Pt1 Si1 [No. 221], at the lattice parameters of CoSi by DFT (PBEsol) -> Young's modulus (Voigt–Reuss–Hill average) 236.5 GPa, Poisson's ratio from the Hill-averaged bulk and shear moduli 0.447
Ba1 Ca1 O6 Ti2 [No. 99] by PW91 -> Young's modulus (Voigt–Reuss–Hill average) 96.96 GPa, elastic stiffness c11 303.4 GPa, elastic stiffness c12 73.22 GPa, elastic stiffness c13 69.31 GPa, elastic stiffness c33 75.82 GPa
ordered Mg$_{0.5}$Zn$_{0.5}$Se [No. 166] by DFT (PBE) (remark: doubtful: the cell is unstable against strain in DFT) -> Young's modulus (Voigt–Reuss–Hill average) 43.69 GPa
In [No. 229] by DFT (PBE) -> Young's modulus (Voigt–Reuss–Hill average) 7.96 GPa, Poisson's ratio from the Hill-averaged bulk and shear moduli 0.458; vs measured: In (tetragonal, I4/mmm): Young's modulus = 10.79 GPa, Poisson's ratio = 0.4498
F3 Na1 Ni1 [No. 221], at the lattice parameters of NiHgF$_3$ by DFT (PBEsol) (remark: doubtful) -> Young's modulus (Voigt–Reuss–Hill average) 70.70 GPa, elastic stiffness c11 106.8 GPa, largest atomic spin magnetic moment 0.000 μB, Poisson's ratio from the Hill-averaged bulk and shear moduli 0.309, speed of sound (longitudinal, polycrystalline) 5.218 km s⁻¹, polycrystalline shear wave velocity 2.740 km s⁻¹; vs measured: unstrained F3 Na1 Ni1 (perovskite, Pnma): ordered moment = 2.2 μB (for Ni, neutron diffraction)
fcc Rh by DFT (PBEsol) (remark: doubtful) -> Young's modulus (Voigt–Reuss–Hill average) 429.2 GPa, elastic stiffness c44 207.4 GPa, Poisson's ratio from the Hill-averaged bulk and shear moduli 0.255, speed of sound (longitudinal, polycrystalline) 6.437 km s⁻¹; vs measured: Young's modulus = 386.4 GPa (fcc, annealed), C44 = 184 GPa (single crystal), Poisson's ratio = 0.26 (fcc, 298 K, annealed), longitudinal speed of sound = 6 km/s
Na3N [P63/mmc] by DFT (PBEsol) (remark: doubtful: the cell is unstable against strain in DFT) -> Young's modulus (Voigt–Reuss–Hill average) 29.33 GPa, Poisson's ratio from the Hill-averaged bulk and shear moduli 0.356